crystal & case & theory & remark & result \\
\hline
a free-standing (010) film of 6 cation layers cut from monoclinic (P21/c) ZrO2 & with 1 × (O replaced by 2 F) on each face per 27 Å² cell & one-shot HSE06 on r²SCAN+rVV10 orbitals and geometries & not checked against measurements; the k-mesh can miss a band edge & electron affinity E_vac − E_C (bulk E_C, avg. of both faces) 3.67 eV \\
unsupported 6-cation-layer (101) slab cleaved from ferroelectric o-Hf0.5Zr0.5O2 (Pca21) & polar axis along c, alternating Hf and Zr planes, clean surfaces & HSE06 on r²SCAN+rVV10 geometries & not checked against measurements; the k-mesh can miss a band edge & depth of the bulk conduction band minimum below the vacuum level of the positive polar face 1.61 eV; bulk-referenced electron affinity (negative polarization face) 2.58 eV \\